Calculated properties

compound	case	method	remark	result
methylated amorphous SiO₂ with 2.8 × 10¹⁴ Si-CH₃/cm² and 1.4 × 10¹⁴ OH/cm² (SiOCH model)	reaction tBuCOOH → O2CtBu* + H* (by O-H scission, opening one of the surface's Si-O bonds; tBuCOOH = pivalic acid), A = 1.45 nm² per cell	HSE06-D3(BJ)//r²SCAN+rVV10	r2SCAN+rVV10 missed its lab check on barriers; one patch of a glass that a learned potential made; the slab may have a lower form	activation barrier (from the adsorbed state) 1.20 eV; transition-state energy (relative to the separated reactants) 0.28 eV
clean Si(111)-2×2 with adatoms	reaction SiHCl3(g) → SiCl3* + H* (dissociative adsorption; SiCl3 goes to the Si rest atom and H to the Si adatom) at an adatom and the nearest rest atom (bare Si and bare Si), in-plane supercell area of 1.54 nm²	rev-vdW-DF2//r²SCAN+rVV10	r2SCAN+rVV10 missed its lab check on barriers; a barrierless path may exist	activation barrier (from the adsorbed state) 0.32 eV; transition-state energy (relative to the separated reactants) -0.15 eV; reverse barrier 1.90 eV; overall barrier (largest rise from any state to a later one) 0.32 eV